DFT results

DFT (PBEsol) gives structurally amorphous Rh65C35 (melt-quenched) (remark: some light atoms bonded to each other; a learned potential made the glass) a smallest distance between two carbon atoms of 1.40 Å, a shortest C–Rh distance of 1.88 Å and a smallest distance between two rhodium atoms of 2.49 Å. DFT (PBEsol) gives randomly distributed C interstitials in NiSi (Pnma) (6.2 per 100 lattice sites, begun on the site that a DFT search chose) (remark: the interstitials may not be on their most stable site; a cell changed shape, which a film might not allow; not fully relaxed) a closest C···C contact of 2.99 Å, a shortest C–Ni distance of 1.88 Å, a shortest C–Si distance of 1.80 Å, a closest Ni···Ni contact of 2.49 Å, a shortest Ni–Si distance of 2.17 Å and a closest Si···Si contact of 2.45 Å.